Al₂GaP₂Sb [P3m1, #156] by PET-MAD-S 1.6 (machine-learned potential) (remark: without LO-TO splitting) -> highest optical phonon frequency at Γ 420 cm⁻¹
RbKS [P4/nmm] by DFT-LDA -> calculated direct band gap 1.849 eV
CuCa₂ [I4/mmm, #139] by DFT (PBEsol) (remark: without LO-TO splitting) -> highest optical phonon frequency at Γ 187 cm⁻¹
Zn₄SSe₂Te [Pmm2, #25] by DFT (PBEsol) -> min. optical phonon freq. at Γ (imag. as negative) 50.33 cm⁻¹
ZrTiTa2Si2 [I4mm] by HSE06 hybrid DFT -> calculated energy band gap 0.00 eV
BaAu2Al3 [P6/mmm] by SCAN (remark: doubtful: it includes the strain energy of another functional's geometry) -> formation energy -0.68 eV per atom
V4S5Te3 [P3m1] by optB88-vdW -> magnetization M 0.32 μB per atom
Ca₂Zn₂GeSn [P6̄m2, #187] by HSE06 hybrid DFT -> density of states N(E) averaged over approximately E_F ± 0.2 eV 0.151 states/eV per atom, G_H 37.17 GPa, Hill Young's modulus E_H 88.57 GPa, C11 131.5 GPa, C12 40.01 GPa, C13 19.46 GPa
CoYSi [P4/nmm, #129] by SevenNet-l3i5 (machine-learned potential) (remark: without LO-TO splitting) -> highest optical phonon frequency at Γ 357 cm⁻¹
AlCoBa₂ [R3m, #160] by r²SCAN+rVV10 -> average volume per atom 35.1 Å³/atom
Hf₂La₂O₇ [C2/m, #12] by DFT (PBEsol) -> average volume per atom 17.8 Å³/atom
SnSb₂O₆ [C2/c, #15] by PET-OMAD-S (machine-learned potential) (remark: without LO-TO splitting) -> highest optical phonon frequency at Γ 756 cm⁻¹